We ran OFR2 on a Ca_Mg center in tetragonal MgSn2Y [P4/mmm] (1/8 substitution) (remark: doubtful: it includes the strain energy of another functional's geometry) and found that its substitution energy is -0.41 eV.
We ran r²SCAN+rVV10 on a Sn_In center (4-fold site) in cubic In7Pd3 [Im-3m] (1/28 substitution) (remark: doubtful: it includes the strain energy of another functional's geometry) and found that its substitution energy is 0.33 eV.
We ran MACE-MPA-0 (machine-learned potential) on Al substituting for B in Mo2FeB2 [P4/mbm] (1 in 12) and found that its substitution energy is 1.99 eV.
When an I_S center (next to 2 Cu and 2 Pt) in triclinic CuPt2S4 [P-1] (1/24 substitution) is calculated with r²SCAN+D3(BJ)+SOC (remark: doubtful: it includes the strain energy of another functional's geometry), the substitution energy is 1.15 eV.
We ran PET-OMAD-S (machine-learned potential) on Mg substituting for Sc (3-fold site) in Sc3P [Pnma] (1 in 24) and found that its substitution energy is 0.71 eV.
We ran DFT-r2SCAN on a Si_Ga center (site 1 of 2) in monoclinic AlGaInP3 [Pm] (1/4 substitution) (remark: doubtful) and found that its substitution energy is 1.65 eV.
When a Bi_Mo center in MoO3-II (1/8 substitution) is calculated with DFT-HSE06 (remark: doubtful: it includes the strain energy of another functional's geometry), the substitution energy is 7.78 eV.
We ran DFT-HSE06 on a C_N center in orthorhombic AlBNP [Pmc21] (1/8 substitution) (remark: doubtful: it includes the strain energy of another functional's geometry) and found that its substitution energy is 2.89 eV.
When a Cu_Zn center (site 3 of 4) in monoclinic Hg3Te8Zn5 [Cm] (1/10 substitution) is calculated with PET-OMat-S (machine-learned potential), the substitution energy is 0.79 eV.
We ran PET-OMAD-S (machine-learned potential) on a Nb_Zr center (site 1 of 2) in trigonal HfSe2Te2Zr [P3m1] (1/6 substitution) (remark: doubtful: it includes the strain energy of another functional's geometry) and found that its substitution energy is 1.68 eV.
When a Mn_Mg center in rhombohedral MgY3Zn4 [R-3m] (1/4 substitution) is calculated with DFT-PBEsol, the substitution energy is 1.37 eV.
When a Se_S center (site 3 of 3) in rhombohedral S5TeZn6 [R3] (1/20 substitution) is calculated with DFT-HSE06, the substitution energy is 0.24 eV.
When a Bi_Nb center in trigonal Hf2NbS3Te3 [P3m1] (1/4 substitution) is calculated with OFR2 (remark: doubtful: it includes the strain energy of another functional's geometry), the substitution energy is 2.07 eV.
We ran DFT-r2SCAN on a Br_Cl center in tetragonal BaBi4Cl2O6 [I4/mmm] (1/4 substitution) (remark: doubtful: it includes the strain energy of another functional's geometry) and found that its substitution energy is 0.32 eV.
We ran DFT-r2SCAN on a Bi_Sb center in triclinic Al5As3NSb [P1] (1/4 substitution) (remark: doubtful: it includes the strain energy of another functional's geometry) and found that its substitution energy is 0.69 eV.
We ran DFT-HSE06 on Fe substituting for Pt in ScHfPt [Pnma] (1 in 8) and found that its substitution energy is 4.34 eV.
We ran DFT-PBEsol on a Ge_In center in hexagonal InMg3 [P63/mmc] (1/12 substitution) (remark: doubtful) and found that its substitution energy is 0.06 eV.
We ran MACE-MPA-0 (machine-learned potential) on a Ga_Ag center in chalcopyrite AgAlSe2 (1/8 substitution) and found that its substitution energy is 0.77 eV.
We ran SCAN+rVV10 on a Te_S center (site 3 of 3) in monoclinic S5SeTa2W [Cm] (1/20 substitution) (remark: doubtful: it includes the strain energy of another functional's geometry) and found that its substitution energy is 1.44 eV.
We ran DFT-r2SCAN on a Be_Sn center in Cr3Si-type Mo3Sn (1/8 substitution) and found that its substitution energy is -0.35 eV.
We ran optB86b-vdW on As substituting for Si (site 1 of 7) in SnSi13 [Imm2] (1 in 26) (remark: doubtful: it includes the strain energy of another functional's geometry) and found that its substitution energy is 0.54 eV.
We ran DFT-PBEsol on a Pb_Ti center in ecandrewsite (O3TiZn) (1/8 substitution) and found that its substitution energy is 7.41 eV.
When Al substituting for Sn in NiCuSn4 [P4/mmm] (1 in 16) is calculated with SOGGA (remark: doubtful: it includes the strain energy of another functional's geometry), the substitution energy is -0.12 eV.
We ran r²SCAN+SOC on a Te_S center in trigonal SZr2 [P-3m1] (1/9 substitution) (remark: doubtful: it includes the strain energy of another functional's geometry) and found that its substitution energy is 3.19 eV.